{"compound": "β-N4Si3", "system": "complex of substitutional B on the Si site and substitutional P on the Si site (B_Si–P_Si), charge 0", "method": "r²SCAN", "Bader charge on a single N atom at 0.9 Å from the defect centre [e]": -2.14, "average net Bader charge of 2 nitrogen atoms at a distance of 2.1 Å from the defect centre [e]": -2.27, "average net Bader charge of 2 nitrogen atoms at a distance of 2.2 Å from the defect centre [e]": -2.25, "Bader charge on a single Si atom at 2.6 Å from the defect centre [e]": 3.07, "Bader charge on a single Si atom at 2.7 Å from the defect centre [e]": 3.08, "Bader charge on a single N atom at 2.9 Å from the defect centre [e]": -2.26}
{"compound": "silanol-terminated SiO2 (α-cristobalite, (101) face) with 4.9 single ≡Si–OH sites per nm²", "system": "N atom (in C8H19HfN2; bonded to 2 C and Hf; accepting an H bond from O) of the adsorbed product of the step O-Hf(NEt2)3* → O-Hf(NEt2)(NEtCHMe)* + HNEt2 (earlier: Hf(NEt2)4 binds at O-H and loses NEt2 as HNEt2), coverage 0.61 per nm²", "method": "r2SCAN on r2SCAN+rVV10 geometries", "remark": "the product may have lower forms", "Bader atomic charge q(N) in the electronic ground state [e]": -1.29, "Bader charge of N with the core hole (hole charge included) [e]": -1.20, "change in adsorbate Bader electron population from the ground state to the core-hole state (overestimates electron transfer)": 0.17}
{"compound": "wurtzite GaN", "space_group": "P63mc", "system": "vacancy of Ga next to a vacancy of N, charge -2, atom: N with 3 Ga at 1.85 to 1.86 Å, 2.1 Å from the defect", "method": "r²SCAN", "remark": "the vacancy's electrons may be shared out unevenly", "ground-state q_Bader(N) [e]": -1.58, "change in N Bader charge relative to the perfect crystal [e]": 0.03}
{"compound": "wurtzite AlN", "system": "interstitial Al (Al_i), charge +1", "method": "r²SCAN", "average net Bader charge of 3 nitrogen atoms at a distance of 2.9 Å from the defect centre [e]": -2.39, "average net Bader charge of 2 nitrogen atoms at a distance of 3.5 Å from the defect centre [e]": -2.40, "Bader charge on a single Al atom at 3.5 Å from the defect centre [e]": 2.40, "average net Bader charge of 2 aluminum atoms at a distance of 3.9 Å from the defect centre [e]": 2.40}